Simulation summary

| formula | case | theory | remark | Et − Ev (0/-1), In0.5Ga0.5As [eV] | Et − Ev (0/-2), In0.5Ga0.5As [eV] | Et − Ev (-1/-2), In0.5Ga0.5As [eV] |
|---|---|---|---|---|---|---|
| O monovacancy near the interface of Al2O3-capped, As-terminated In0.5Ga0.5As(001) | 1.8 Å inside the amorphous Al2O3 layer from interface 1, the top As-terminated (001) In0.5Ga0.5As face | TASK | one site in one model; one charge is only metastable; the same calculation in HSE06 missed its lab check | 1.14 | 1.10 | 1.05 |